DFT results

## ScTi2Fe3 in P4/mmm
MACE-MPA-0 (machine-learned potential) results
shear modulus (VRH average): 79.40 GPa
modulus of elasticity (Hill average): 202.4 GPa
elastic constant C11: 299.7 GPa
elastic constant C12: 82.54 GPa
elastic constant C13: 81.93 GPa
elastic constant C33: 258.5 GPa

## SrSiO3 (strontium metasilicate) in Pna21
MACE-MPA-0 (machine-learned potential) results
shear modulus (VRH average): 19.85 GPa
modulus of elasticity (Hill average): 54.02 GPa
Hill-averaged Poisson ratio: 0.361
v_L (polycrystal): 5.432 km/s
transverse acoustic velocity v_T in polycrystalline form: 2.535 km/s
Debye temperature Θ_D from the average sound velocity: 326.7 K

## V3Ti2C4 in C2/m
PET-OMAD-S (machine-learned potential) results
shear modulus (VRH average): 138.6 GPa
modulus of elasticity (Hill average): 345.2 GPa
Hill-averaged Poisson ratio: 0.246
v_L (polycrystal): 8.690 km/s
transverse acoustic velocity v_T in polycrystalline form: 5.047 km/s
Debye temperature Θ_D from the average sound velocity: 772.3 K

## HgCd2O3 in Imm2
DFT-LDA results
shear modulus (VRH average): 7.99 GPa
modulus of elasticity (Hill average): 23.42 GPa
Hill-averaged Poisson ratio: 0.465
v_L (polycrystal): 3.887 km/s
transverse acoustic velocity v_T in polycrystalline form: 0.996 km/s
Debye temperature Θ_D from the average sound velocity: 133.6 K